Computed values

| crystal | symmetry | system | functional | remark | result |
|---|---|---|---|---|---|
| Re | P63/mmc | Bi migration by the vacancy mechanism, on Re's site, paired with a vacancy of Re | r2SCAN | - | Bader charge on Bi in the most stable configuration 0.11 e; μ(Bi) in the lowest-energy state 0 μ_B; defect relaxation volume in the ground state 2.7 Å³; shortest Bi-Re distance in the lowest-energy state 2.78 Å |
| A-La₂O₃ | - | N_{O} center, net spin 0 μB at charge +1 and 1 μB at charge 0, in a metastable form at charge +1 | DD-r2SCAN | one charge is never the lowest (negative U); a lower electronic state was found; such values missed their lab check | lattice relaxation energy in charge state +1, starting from the relaxed structure of charge state 0 2.37 eV; lattice relaxation energy in charge state 0, starting from the relaxed structure of charge state +1 4.01 eV |
| bare (100)-oriented TiN surface | - | ordered monolayer of the thiol C12H23F3S (R-SH → RS* + ½ H2, R = 12,12,12-trifluorododecyl), 3.2 molecules per nm², 2 per cell | rev-vdW-DF2 | this kind of calculation missed its lab check; such changes were mostly too negative | Φ_coated − Φ_uncoated 2.03 eV |
| otherwise hydrogen-covered silicon (001)-(2×1) surface | - | reaction GeH3SiH3(g) → GeH3* + SiH3* (dissociative adsorption) at neighbouring atoms of two dimers in one row (bare Si and bare Si), 2.36 nm² cell | HSE06-D3(BJ)//r2SCAN+rVV10 | not checked against measurements; other bonds change too; the product isn't quite the equation's | reaction energy ΔE, separated reactants → product -1.56 eV |
| initially bare MgO(100), after replacing 5.7 O per nm² by 2 Cl each | - | removal of one surface atom as MgCl2(g), 1.41 nm² cell | RPBE//r2SCAN+rVV10 | not checked against measurements; a rebuilt layer, which a real surface needn't reach; an upper bound | lowest removal energy found among the sites, with any ligands supplied by the surface 1.93 eV |
| gaseous HfMeF3 | - | name: trifluoro(methyl)hafnium | binary-encounter-Bethe (BEB) theory on G0W0 levels//ωB97X-D3(BJ) | not checked against measurements | total electron ionization cross section at 100 eV 10.3 Å²; total electron ionization cross section at 200 eV 9.01 Å²; total electron ionization cross section at 500 eV 5.72 Å²; total electron ionization cross section at 1000 eV 3.59 Å² |
| one platinum atom on free-standing monolayer 1H-TaS₂ with one tantalum vacancy | - | - | r2SCAN+rVV10 on rev-vdW-DF2 geometries | not checked against measurements; leaving the opening costs more; noisy, as this method makes the sheet falsely magnetic | ΔE‡ for passage through the sheet from the most stable site 0.26 eV |
| hexagonal GeO₂ | - | Sᵢ center, in the lowest form on its migration path | HSE06 | a rival form or path lies close; not checked against measurements | algebraically smallest eigenvalue of Pij, the elastic dipole tensor, in the +2 charge state with EF at the valence-band edge (positive if the crystal expands) -0.4 eV; P2 (principal elastic dipole components ordered P1 ≤ P2 ≤ P3, positive = expansive), q = +2, EF = E_VBM 2.9 eV; largest principal value of the elastic dipole tensor in charge state +2 with the Fermi level at the VBM (positive for lattice expansion) 11.2 eV |
| baddeleyite (ZrO₂) | - | (Hᵢ–Ta_{Zr}) defect complex, charge +1, spin 1/2, about C1 symmetry, nucleus: Zr with 7 O at 2.05 to 2.28 Å, 3.43 Å from the atom with the most spin | PBEsol on HSE06 geometries | not checked against measurements; this charge is never the stable one | ⁹¹Zr quadrupole coupling constant CQ -24.8 MHz |
| gaseous Ti(OMe)4(NHMe2) | - | name: (dimethylamine)tetramethoxotitanium | ωB97M-V//ωB97X-D3(BJ) | not checked against measurements | VIE 9.20 eV; adiabatic electron affinity (EA_a) 0.51 eV; anion vertical detachment energy 1.18 eV |
| bixbyite Y₂O₃ | - | (V_{Y}–F_{O}) defect complex, charge -1, spin 1/2, on the Y site with 6 O at a mean 2.28 Å, about C1 symmetry, nucleus: Y with 6 O at 2.23 to 2.32 Å, 2.3 Å from the atom with the most spin | PBEsol on HSE06 geometries | this charge is never the stable one | net spin within the atom's Voronoi cell -0.007 electrons |
| H at an interstitial site in amorphous In-Ga-Zn oxide (In:Ga:Zn = 1:3:2 at. ratio) | - | 168-atom sample no. 3 | r2SCAN + transition-state theory | a learned potential made the glass; the activation energy is too high, to judge by measurements | base-10 logarithm of the diffusivity prefactor D0 in cm²/s in the +1 charge state, 100–400 °C -1.8 |
| cubic Dy₂O₃ | - | Feᵢ center | r2SCAN with HSE06 band edges | a lower state may be missing; less sure for a partly filled d or f shell; an unsure finite-size correction; the host's gap may be too narrow | E(+3/+2) - E_VBM 2.04 eV; E_CBM - E(+3/+2) 3.41 eV |
| CuAl₂ | No. 140 | free-standing (101) slab, 0.75 nm thick,, 12 atomic layers, both faces Al-terminated and cut 0.34 Å above the next Cu layer, with 4.3 N atoms/nm² adsorbed in an ordered layer on the top face, 300 K, current along [010] | PBEsol on rescaled r2SCAN geometries | not checked against measurements; partly reconstructed from the ideal cut | conductance per unit width in the ballistic limit 4.28 G₀/nm; area-specific ballistic conductance G_bal/A 0.441 ×10¹⁵ S/m²; (G_bal/A)/(G_bal/A)_bulk 0.462; bulk-normalized conductivity (CRTA, same τ as bulk) 0.290; G_bal/G_bal,clean along the same crystal direction 0.641 |
| hexagonal 4H-SiC(112̄0), initially bare, with F adsorbed at 7.5 per nm² | - | reaction HF(g) → F(surface) + 1/2 H2(g), 1.07 nm² cell | rev-vdW-DF2//r2SCAN+rVV10 | r2SCAN+rVV10 missed its lab check on metals | mean energy change of the reaction on going from zero to this coverage -1.61 eV |
| Ge(111), with one H on each top Ge atom | - | etch step (*Ge)2GeBr2 + Br2(g) → (*Ge)GeBr3 + *GeBr (Br2 breaking the Ge-Ge back bond; once the site has reacted with 1 HBr), 1.25 nm² cell | r2SCAN+rVV10 | not checked against measurements | lowest reaction energy found among the sites, separated reactants to product -1.05 eV |
| fluorinated monoclinic HfO2(-111), with 18.3 F per nm² | - | one impact of a neutral 25 eV Cl atom, incident along the normal, on a line that passes 1.14 Å from F 1.0 Å above the top and 1.30 Å from Hf 0.5 Å below the top, slab at 0 K | r2SCAN molecular dynamics | not checked against measurements; one trajectory, not a mean | count of broken slab bonds among the remaining atoms after relaxation 1; post-relaxation number of new bonds between the remaining slab atoms 0.00 |
| PH₃ on the bare GaP(110) surface | - | coverage 0.80 per nm², intact | r2SCAN+rVV10 | this method missed its lab check | Ead (negative values indicate attraction to the surface) -0.88 eV |
| otherwise H-covered AlN(0001) | - | reaction N2H4(g) + C2H5* → N2H3* + C2H6(g) (exchange with a surface group; the molecule's H atom bonds to the surface group's C atom, and the rest of the molecule stays on the surface) at a surface Al atom, H on three top atoms in four, a neighbouring Al bears H, 1.00 nm² cell | HSE06-D3(BJ)//r2SCAN+rVV10 | not checked against measurements; the surface rearranged as it relaxed | ΔE_ads of the pre-reaction complex (negative when bound) -2.56 eV; reaction energy from separated reactants to separated products -2.36 eV; relative energy of the adsorbed product state before desorption (separated reactants = 0) -3.06 eV; desorption energy of the gas-phase product 0.70 eV |
| regular interfacial Si-N bond at polar 4H-SiC faces covered by nitrided SiO₂ | - | 1.6 Å into the amorphous SiO2 from interface 1, the Si face, (0001), of 4H-SiC against nitrided SiO2, total charge 0, reaction: Si-N + H2 → Si-H + H-N | r2SCAN + harmonic transition-state theory | one path at one site in one model; may include a change elsewhere in the stack; only H's modes are counted; no tunnelling; not checked against measurements | deuterium kinetic isotope effect (kH/kD) on the forward rate constant at 125 °C 1.5; deuterium kinetic isotope effect (kH/kD) on the forward rate constant at 400 °C 1.8; hydrogen/deuterium rate ratio of the back reaction at 125 °C 4.4; hydrogen/deuterium rate ratio of the back reaction at 400 °C 2.5 |
| Mn in place of an interfacial Sc atom in the Al₃Sc(111)/Ti(0001) coincidence cell | - | one solute atom per 0.87 nm², matched at 1:4 surface cells, rotated by 0°, Ti strained by -1.6% and -1.6% | r2SCAN | not checked against measurements; an idealized interface, with no sites tried inside the Ti; the conductor would break within itself first | E_seg^FS, substitutional solute from bulk Al₃Sc to the Al₃Sc fracture surface (negative = bound) -0.54 eV |
| F-43m phase of BAs with Zn-for-B substitution at 3.12% of the B positions (doping level 1.1×10²¹ cm⁻³) | - | neutral dopants on a regular lattice, r2SCAN cell of the dopant-free crystal, SOC off | TASK on r2SCAN geometries | not checked against measurements | Fermi level depth below the valence band maximum (undoped host, rigid-band approximation, same hole concentration) 0.440 eV; density of states at EF with the host bands unperturbed and EF shifted to give the same hole concentration 4.2e+21 per eV per cm³ |
| amorphous oxide with a metal composition of In:Ga:Zn = 1:1:4 | - | In atom (bonded to 5 O; 3.03 Å from the defect) at an O vacancy (charge +2; the missing O was bonded to 1 In and 2 Zn; nearest metals Zn at 1.9 Å, Zn at 2.2 Å, Zn at 2.6 Å, In at 3.0 Å and In at 3.4 Å) | HSE06 on r2SCAN geometries | such values missed their lab check, which had only other elements; a learned potential made the glass | ¹¹⁵In C_Q 217 MHz |
| conversion of aqueous [Zr(C₂O₄)(H₂O)₆]²⁺ to [Zr(C₂O₄)(OH)(H₂O)₄]⁺ and H⁺ accompanied by loss of one H₂O | - | ligand, in any protonation state: oxalate | ωB97M-V/SMD//B3LYP-D4 with 12 explicit outer waters | this method missed its lab check; the method's mean absolute error on like measurements is 1.6 log units | pK_a at 25 °C -0.4; standard Gibbs energy of reaction (ΔrG°) at 25 °C -2.2 kJ mol⁻¹ |